Simulation summary

[DFT (r2SCAN)] Ti2O(PO4)2 [C2/m], at 300 K: median heat-carrier speed in the least thermally conductive direction = 2.3 km s⁻¹, median heat-carrier lifetime in the least thermally conductive direction = 6.2 ps
[DFT (r2SCAN)] γ-CuTi-type TiAg, at 600 K: median heat-carrier speed in the least thermally conductive direction = 1.9 km s⁻¹, median heat-carrier lifetime in the least thermally conductive direction = 4.9 ps
[r²SCAN+rVV10] CsYbCoS3 [Cmcm], at 300 K: median heat-carrier speed in the least thermally conductive direction = 1.3 km s⁻¹, median heat-carrier lifetime in the least thermally conductive direction = 21 ps
[r²SCAN+rVV10] MnHfSe4 [P2/m], at 300 K: median heat-carrier speed in the least thermally conductive direction = 1.2 km s⁻¹, median heat-carrier lifetime in the least thermally conductive direction = 65 ps